Calculated properties

[DFT-r2SCAN] Co3Ir2Pt intermetallic (P3m1): bulk modulus = 266 GPa
[DFT-r2SCAN] Mg2PdO4 (magnesium palladium oxide) (Imma): volume = 10.9 Å³/atom
[DFT-r2SCAN] NaBiHf2O6 (R3), (01-12) surface (remark: may be polar): surface energy = 1.23 J/m2
[DFT-r2SCAN] Ca2Cu2Al intermetallic (Immm), (310) face: work function = 3.29 eV
[DFT-r2SCAN] NiCu4Ge (nickel copper germanide) (P21/m): energy of formation = -0.04 eV/atom
[DFT-r2SCAN] PtScO2 (R-3m): shear modulus = 62 GPa, Young's modulus = 167 GPa
[DFT-r2SCAN] Ni2RhGe3 (nickel rhodium germanide) (Cmmm): energy of formation = -0.28 eV/atom
[r2SCAN+D4] Y6PtTe5 (yttrium platinum telluride) (P-3m1): density = 6.65 g/cm³, energy above competing phases = 77 meV/atom, states at Fermi level = 0.57 per eV per atom
[DFT-r2SCAN] Ce2Mo3O12 (cerium molybdenum oxide) (P-421m): volume = 18.5 Å³/atom
[the study of doping limits (r2SCAN, against HSE06's band edges)] SrPdO3 (strontium palladium oxide) (Pnma): p-type doping limit above the valence-band top = 0.65 eV, n-type doping limit below the conduction-band bottom = -0.75 eV
[DFT-r2SCAN] Ti2TaB6 (titanium tantalum boride) (R-3m), (20-25) face: surface energy = 3.14 J/m2
[GW (G₀W₀@r2SCAN)] Ac4PoTe5 (Pmc21), start: r²SCAN: computed band gap = 1.21 eV
[r2SCAN+rVV10] HfS3 (hafnium sulfide) (P21/m): net moment = 0.00 μB/atom
[r2SCAN+rVV10] NaCl-type ThC: density = 10.60 g/cm³, cohesive energy = 7.46 eV/atom, states at Fermi level = 0.411 per eV per atom; vs lab value: density = 10.64 g/cm³ (X-ray density), cohesive energy = 1435 kJ/mol (heats of formation)
[DFT-r2SCAN] FeRuAl4 (F222): net moment = 0.00 μB/atom
[r2SCAN+rVV10] orthorhombic PdSe2 (Pbca): energy of formation = -0.31 eV/atom